First-principles data

[r2SCAN] Ir4Si3 [P-3m1]: net magnetic moment = 0.00 μB per atom
[r²SCAN+rVV10] W2S5 [R3m]: net magnetic moment = 0.00 μB per atom